Calculations on ordered Al<sub>0.75</sub>Ga<sub>0.25</sub>Sb (space group P-43m, cubic) with r2SCAN+rVV10 yield a formation energy from the elements of -0.23 eV atom⁻¹.
Calculations on YLaRu2Sn2 (space group P4mm) with MACE-MPA-0 (machine-learned potential) yield a formation energy from the elements of -0.53 eV atom⁻¹.
Calculations on AgBTeSe (space group I2<sub>1</sub>2<sub>1</sub>2<sub>1</sub>, orthorhombic) with GGA-PBEsol yield a formation energy from the elements of 0.07 eV atom⁻¹.
Calculations on LaMg6In2 (space group P4/mmm) with PET-OMat-S (machine-learned potential) yield a formation energy from the elements of -0.17 eV atom⁻¹.
Calculations on Sn3Si4Ge2C3 (space group Cm) with SevenNet-l3i5 (machine-learned potential) yield a formation energy from the elements of 0.45 eV atom⁻¹.
With optB88-vdW, we obtain for In2IClBr4 (space group P1) (remark: doubtful: it includes the strain energy of another functional's geometry) a formation energy from the elements of -1.10 eV atom⁻¹.
Calculations on VRh<sub>2</sub>Cu (space group Ama2, orthorhombic) with vdW-DF-cx (remark: doubtful: it includes the strain energy of another functional's geometry) yield a formation energy from the elements of -0.25 eV atom⁻¹.
Calculations on HfTiMoNi (space group P4mm) with r²SCAN yield a formation energy from the elements of -0.24 eV atom⁻¹.
Calculations on Mg<sub>3</sub>RhCd<sub>2</sub> (space group P4/mmm, tetragonal) with PET-OMAD-S (machine-learned potential) yield a formation energy from the elements of -0.26 eV atom⁻¹.
With HSE, we obtain for Sc<sub>6</sub>Bi<sub>4</sub>SeS (space group C2/m, monoclinic) a formation energy from the elements of -1.15 eV atom⁻¹.
Calculations on TiAgCuSn (space group F-43m) with optB88-vdW yield a formation energy from the elements of 0.11 eV atom⁻¹.
With r²SCAN, we obtain for In<sub>6</sub>NP<sub>5</sub> (space group Pmm2, orthorhombic) a formation energy from the elements of -0.26 eV atom⁻¹.
With LDA, we obtain for MgIn2Se4 (space group I-42m) a formation energy from the elements of -0.70 eV atom⁻¹.
Calculations on CdIn<sub>2</sub>GeAs<sub>4</sub> (space group I-42m, tetragonal) with HSE yield a formation energy from the elements of -0.26 eV atom⁻¹.
With TPSS, we obtain for NiAs-type SnCu a formation energy from the elements of -0.03 eV atom⁻¹.
Calculations on Mg<sub>2</sub>ZnCdSe<sub>4</sub> (space group Cm, monoclinic) with HSE yield a formation energy from the elements of -1.11 eV atom⁻¹.
With OFR2, we obtain for ordered Sr<sub>0.5</sub>Ca<sub>1.5</sub>Zn (space group P4mm, tetragonal) a formation energy from the elements of -0.13 eV atom⁻¹.
With r2SCAN+SOC, we obtain for In<sub>2</sub>Al<sub>5</sub>As<sub>4</sub>P<sub>3</sub> (space group R3m, rhombohedral) (remark: doubtful: it includes the strain energy of another functional's geometry) a formation energy from the elements of -0.56 eV atom⁻¹.
Calculations on Y<sub>3</sub>LuGa<sub>4</sub> (space group Cm, monoclinic) with SG4 yield a formation energy from the elements of -0.69 eV atom⁻¹.
Calculations on CdZn2S2Se (space group I-4m2) with r²SCAN yield a formation energy from the elements of -0.86 eV atom⁻¹.
Calculations on Na<sub>2</sub>SrGeI<sub>6</sub> (space group R3, rhombohedral) with PET-OMat-S (machine-learned potential) yield a formation energy from the elements of -1.22 eV atom⁻¹.
With r²SCAN, we obtain for CdWS4 (space group I41/a) a formation energy from the elements of -0.55 eV atom⁻¹.
Calculations on HfNbGe<sub>2</sub> (space group Imm2, orthorhombic) with PET-OMat-S (machine-learned potential) yield a formation energy from the elements of -0.23 eV atom⁻¹.
With r²SCAN, we obtain for BaCaAg4S4 (space group C2/m) a formation energy from the elements of -1.04 eV atom⁻¹.
With GGA-PBEsol, we obtain for LiKO (space group R3m, rhombohedral) a formation energy from the elements of -1.34 eV atom⁻¹.
With HSE, we obtain for Rh<sub>2</sub>CdIn (space group P4/mmm, tetragonal) a formation energy from the elements of -0.50 eV atom⁻¹.
With LDA, we obtain for Mg<sub>3</sub>Hg<sub>2</sub>ZnS<sub>6</sub> (space group P3m1, trigonal) a formation energy from the elements of -0.97 eV atom⁻¹.
With LDA, we obtain for TaVNi<sub>6</sub> (space group Cmmm, orthorhombic) a formation energy from the elements of -0.34 eV atom⁻¹.
Calculations on Bi<sub>2</sub>STeF<sub>2</sub> (space group P3m1, trigonal) with LDA yield a formation energy from the elements of -1.19 eV atom⁻¹.
Calculations on TiGe<sub>2</sub>O<sub>6</sub> (space group P-31m, trigonal) with RPA@r2SCAN yield a formation energy from the elements of -2.25 eV atom⁻¹.
With HSE, we obtain for ReNi8 (space group I4/mmm) a formation energy from the elements of 0.20 eV atom⁻¹.
Calculations on LiZrRuBi (space group F-43m, cubic) with LDA yield a formation energy from the elements of -0.44 eV atom⁻¹.